Computed values

Task: estimate the DFT-HSE06 result for the rubidium lithium hafnium telluride Rb7LiHf22Te48 in P1, No. 1.
Answer: calculated energy gap 0.4 eV

Task: estimate the r2SCAN+U result for the iron molybdenum oxide FeMoO4 in P-1, No. 2.
Answer: calculated energy gap 1.3 eV

Task: estimate the DFT-HSE06 result for SnIr2Te2Se in P2_1, No. 4.
Answer: calculated energy gap 0.7 eV

Task: estimate the HSEsol result for In18RuMoReO36 in P3, No. 143.
Answer: calculated energy gap 2.7 eV

Q: What does DFT-HSE06 give for Rb3Rh2I9 in P63/m?
A: The calculated energy gap is 1.7 eV.

Task: estimate the DFT-HSE06 result for alpha-La2S3.
Answer: calculated energy gap 1.8 eV
Experimentally, La2S3 (phase not stated) has a band gap of 2.91 eV.

Task: estimate the r2SCANh result for In12Ga11Ge2P23 in Pm, No. 6.
Answer: calculated energy gap 0.6 eV

Task: estimate the DFT-HSE06 result for Ge5S6 in F-43m, No. 216.
Answer: calculated energy gap 2.5 eV

Q: What does DD-r2SCANH with spin-orbit coupling give for Li8Ba3Ca3Si4N12 in C2/m, No. 12?
A: The calculated energy gap is 2.2 eV.

Q: What does DFT-HSE06 give for Sr3SnSeS3 in Pmn2_1, No. 31?
A: The calculated energy gap is 0.8 eV.

Task: estimate the DFT-HSE06 result for Cs2GeCl4 in C2/m, No. 12.
Answer: calculated energy gap 4.6 eV

Task: estimate the DFT-r2SCAN result for the magnesium aluminum tin phosphide MgAl2SnP4 in Pc, No. 7.
Answer: calculated energy gap 1.6 eV